First-principles data

[PBEsol at r2SCAN's lattice] alpha-quartz silica, S-for-O substitution next to a P-for-Si substitution, C1 geometry, q = -1 (remark: further local modes may be missing): average distance between the defect P atom and 3 neighboring O atoms = 1.675 Å
[HSE06 at r2SCAN's lattice] monoclinic HfO2 (space group P21/c), P on Hf's site, charge -1, C1 symmetry: average distance between the defect P atom and 3 neighboring O atoms = 1.660 Å